Calculated properties

| Crystal | Symmetry | System | Functional | Remark | Result |
|---|---|---|---|---|---|
| HfO4Zr | Pc, #7 | tungsten–oxygen complex (W_Hf–O_i), chemically ordered alloy, most stable configuration at every charge state | HSE06 | not checked against measurements | V_rel (q = 0) 5.1 Å^3; biaxial strain coefficient of the formation energy, (001) plane, tensile strain positive, charge state q = 0 -86 meV/%; slope of defect formation energy vs. axial tensile strain, uniaxial stress in the [100] direction, q = 0 -72 meV/% |
| Ru | P6_3/mmc, #194 | substitutional lead (PbRu) | r2SCAN | - | defect relaxation volume (216-site supercell) 8.8 Å^3; shortest defect–Ru distance 2.74 angstrom; Q_Bader(Pb), defect atom 0.33 e |
| 3C-CSi | F-43m, #216 | boron substitutional on silicon (BSi), global-minimum configuration found for each charge state | DD-r2SCAN | not checked against measurements | ΔV_rel (q = -1, E_F = E_V) -6.0 Å^3; defect relaxation volume in charge state -1 at E_F = E_CBM -5.7 Å^3; strain derivative of the defect formation energy, dE_f/dε, for biaxial tension in the (001) plane, q = -1, E_F at the VBM 118 meV/%; dE^f/dε under [110] uniaxial tension, charge state -1, E_F = E_V 62 meV/% |
| rutile SnO2 | P42/mnm | Ga on Sn's site next to interstitial H, in its lowest form at each charge | DD-r2SCAN | not checked against measurements | V_rel (q = 0) -2.3 Å^3; biaxial strain coefficient of the formation energy, (001) plane, tensile strain positive, charge state q = 0 1 meV/%; rate of change of the formation energy with uniaxial-stress tensile strain along [100], q = 0, lowest value over orientations -23 meV/%; strain derivative of the defect formation energy for uniaxial stress along [100] (tensile strain positive), charge state 0, maximum over defect orientations 24 meV/% |
| C | Fd-3m, #227 | substitutional lithium (LiC), global-minimum configuration found for each charge state | DD-r2SCAN | - | ΔV_rel (q = -1, E_F = E_V) 5.6 Å^3; defect relaxation volume in charge state -1 at E_F = E_CBM 4.7 Å^3; (dE_f/dε_∥)_min over orientations, (001) biaxial strain, tension positive, q = -1, E_F = E_VBM -340 meV/%; upper bound over defect orientations of the formation energy change per unit tensile biaxial strain in the (001) plane, charge -1, Fermi level at VBM -269 meV/%; rate of change of the formation energy with uniaxial-stress tensile strain along [110], q = -1, Fermi energy at the valence band edge, lowest value over orientations -219 meV/%; strain coefficient of the formation energy (tension positive) for uniaxial loading along [110] with free lateral relaxation, most positive over orientations, charge -1, Fermi level at E_V -117 meV/% |
| sapphire (Al2O3) | - | nitrogen–copper complex (N_O–Cu_i), global-minimum configuration found for each charge state | HSE06 | not checked against measurements | ΔV_rel (q = +2, E_F = E_V) 13.1 Å^3; defect relaxation volume in charge state +2 at E_F = E_CBM 29.6 Å^3 |
| Si | Fd-3m, #227 | vacant Si site at the perfect dislocation of pure screw character, Burgers vector 1/2⟨110⟩, line along ⟨110⟩, core structure: glide set, reconstructed with a double period, one defect per 15.4 Å of line | r2SCAN | - | ΔV_rel (bulk, q = 0) -21.2 Å^3 |
| Ir | Fm-3m | S trapped at a vacancy, S next to 8 Ir | r2SCAN | rough, from a coarse k-mesh | trace of the relaxation volume tensor 2.8 Å^3 |
| wurtzite AlN | P6_3mc, #186 | interstitial zinc (Zn_i), most stable configuration on the diffusion path | r2SCAN | a rival form or path lies close; not checked against measurements | ΔV_rel (q = +2, E_F = E_V) 12.1 Å^3; defect relaxation volume in charge state +2 at E_F = E_CBM 25.6 Å^3 |
| GaInO4Zn | P2/m, #10 | vacancy–vacancy complex (VO–VZn), ordered cation distribution, stable (not metastable) configuration for each charge state | r2SCAN | not checked against measurements | V_rel (q = 0) -0.3 Å^3; biaxial strain coefficient of the formation energy, (001) plane, tensile strain positive, charge state q = 0 -104 meV/%; slope of defect formation energy vs. axial tensile strain, uniaxial stress in the [100] direction, q = 0 -69 meV/% |
| theta-CuAl2 | I4/mcm | Ti on Cu's site | PBEsol | not checked against measurements | trace of the relaxation volume tensor 10.5 Å^3; biaxial strain coefficient of the formation energy, (001) plane, tensile strain positive -93 meV/%; strain derivative of the defect formation energy under uniaxial tension along [100] -31 meV/% |
| HfO2 | Pca21 | Si on Hf's site next to interstitial H, in its lowest form at each charge | r2SCAN | not checked against measurements | ΔV_rel (q = +1, E_F = E_V) -1.3 Å^3; defect relaxation volume in charge state +1 at E_F = E_CBM 0.5 Å^3; strain derivative of the defect formation energy, dE_f/dε, for biaxial tension in the (001) plane, q = +1, E_F at the VBM 7 meV/%; dE^f/dε under [100] uniaxial tension, charge state +1, E_F = E_V -116 meV/% |
| hcp Co | - | titanium–vacancy complex (TiCo–VCo), most stable configuration on the diffusion path | PBEsol | a rival form or path lies close; the same calculation in RPBE missed its lab check | trace of the relaxation volume tensor -0.6 Å^3 |
| Al2Ti | #65 | Cl replacing Al, the 2b Al site, with the a axis shorter than b | r2SCAN | - | defect relaxation volume (216-site supercell) 4.7 Å^3; shortest defect–Ti distance 2.64 angstrom; Cl defect-atom offset from the site center, Δr 0.40 angstrom |
| W | Im-3m, #229 | substitutional copper (CuW) | r2SCAN | - | defect relaxation volume (216-site supercell) -3.1 Å^3; shortest defect–W distance 2.75 angstrom; Q_Bader(Cu), defect atom -0.22 e |
| cubic O3Sc2 | Ia-3, #206 | fluorine substitutional on oxygen (FO), global-minimum configuration found for each charge state | DD-r2SCAN | not checked against measurements | ΔV_rel (q = +1, E_F = E_V) 1.1 Å^3; defect relaxation volume in charge state +1 at E_F = E_CBM 2.4 Å^3; (dE_f/dε_∥)_min over orientations, (001) biaxial strain, tension positive, q = +1, E_F = E_VBM -17 meV/%; upper bound over defect orientations of the formation energy change per unit tensile biaxial strain in the (001) plane, charge +1, Fermi level at VBM -7 meV/%; rate of change of the formation energy with uniaxial-stress tensile strain along [110], q = +1, Fermi energy at the valence band edge, lowest value over orientations -10 meV/%; strain coefficient of the formation energy (tension positive) for uniaxial loading along [110] with free lateral relaxation, most positive over orientations, charge +1, Fermi level at E_V 5 meV/% |
| GaAs | F-43m | Sb on Ga's site at the antiphase boundary on (110), after sliding sideways from the ideal structure, charge 0 | r2SCAN (VASP) | - | relaxation volume Ω_rel in the bulk-like region distant from the fault 20.9 Å^3 |
| alpha-GaN | - | germanium–fluorine complex (Ge_Ga–F_i), global-minimum configuration found for each charge state | HSE06 | not checked against measurements | V_rel (q = 0) 6.5 Å^3; biaxial strain coefficient of the formation energy, (001) plane, tensile strain positive, charge state q = 0 -127 meV/%; rate of change of the formation energy with uniaxial-stress tensile strain along [100], q = 0, lowest value over orientations -45 meV/%; strain derivative of the defect formation energy for uniaxial stress along [100] (tensile strain positive), charge state 0, maximum over defect orientations -40 meV/% |
| C54 Si2Ti | Fddd, #70 | vanadium substitutional on titanium | RPBE | not checked against measurements | trace of the relaxation volume tensor -4.7 Å^3; biaxial strain coefficient of the formation energy, (001) plane, tensile strain positive 61 meV/%; strain derivative of the defect formation energy under uniaxial tension along [100] 28 meV/% |
| orthorhombic NiSi | Pnma, #62 | gold substitutional on nickel (AuNi) | PBEsol | not checked against measurements | trace of the relaxation volume tensor 9.4 Å^3; biaxial strain coefficient of the formation energy, (001) plane, tensile strain positive -133 meV/%; strain derivative of the defect formation energy under uniaxial tension along [100] -35 meV/% |
| Al3Ti | I4/mmm, #139 | off-center H on the Al site, Al 4d site, D0_22 structure | r2SCAN | - | defect relaxation volume (256-site supercell) -2.5 Å^3; shortest defect–Ti distance 2.00 angstrom; H defect-atom offset from the site center, Δr 1.42 angstrom; Q_Bader(H), defect atom -0.79 e |
| AlRe2 | I4/mmm, #139 | off-center O on the Al site | r2SCAN | - | defect relaxation volume (216-site supercell) -0.2 Å^3; shortest defect–Al distance 1.80 angstrom; O defect-atom offset from the site center, Δr 1.43 angstrom; Q_Bader(O), defect atom -1.39 e |
| Ru2Al3 | I4/mmm | W on Ru's site | r2SCAN | - | defect relaxation volume (245-site supercell) 5.6 Å^3; shortest defect–Ru distance 2.46 angstrom; W defect-atom offset from the site center, Δr 0.32 angstrom |
| Al3Sc | Pm-3m, #221 | magnesium on a scandium site at an antiphase domain boundary lying on (111), R = 1/2[1-10] | r2SCAN (VASP) | - | relaxation volume Ω_rel in the bulk-like region distant from the fault 0.9 Å^3 |